First-principles data

HCl/hydroxylated m-ZrO2(-111), θ(HCl) = 0.8 nm⁻², bridging OH before adsorption 4.5 nm⁻², 1.33 nm² surface cell by r2SCAN+rVV10 (remark: a rebuilt layer, which a real surface needn't reach; from a provisional projection) => ⟨ICOHP⟩ of H–O bonds, added H bound to 1 O -8.58 eV, mean H-O bond order (ICOBI) for added H bonded to 1 O 0.66
hydrogenated amorphous silicon carbon nitride (SiCN:H) with 21 at.% H (model composition Si46N32C26H28), reaction Si-H + H2 → Si-H + H2 of one molecule with one Si-H bond, at one 1.46 Å bond picked for a low product, with the attacked Si bonded to 1 H, 2 N and 1 C, and the leaving H to 1 Si, at the transition state by r2SCAN+rVV10 (remark: the glass is a bond-switching model; other bonds change too) => partial charge of the attacked silicon from Bader analysis 2.96 e, Bader charge on the leaving H atom -0.50 e, Bader charge of the molecule's attacking hydrogen -0.31 e, Bader charge on the transferred H atom 0.06 e
(111)-oriented BaTiO3/BaZrO3 perovskite superlattice, 3 and 1 cation planes in turn, stress-free, space group Cm, pseudocubic axes a ≤ b ≤ c, single domain at 0 K and fixed strain by LDA (remark: the same calculation in r2SCAN+rVV10 missed its lab check; functionals give different space groups; seems to include a switch that may be irreversible; the cell is polar, so this may be a frozen ferroelectric's response) => mean out-of-plane relative permittivity over a field sweep of ±1 MV cm⁻¹ 219, induced P at 1 MV/cm across the layers, stiffer sense 17.95 μC/cm2, energy density stored under 1 MV/cm along the superlattice normal, stiffer sense 8.49 J/cm³, polarization induced by 1 MV/cm normal to the layers, in the softer sense 20.63 μC/cm2, stored electrical energy per unit volume at 1 MV/cm normal to the layers, in the softer sense 8.48 J/cm³
NH2 on freestanding 1L-MoSe2, undissociated, 0.66 molecules/nm² by ωB97M-V//r2SCAN+rVV10 (remark: not checked against measurements) => adsorption energy (negative if bound) -0.17 eV